Compound, Symmetry, Method, Remark, Net magnetic moment [μB/atom]
Ti4C2ON, R-3m, r2SCAN, -, 0.00
Mg2CoGa3, "P6_3/mmc, #194", r2SCAN, the magnetic order is undecided, 0.07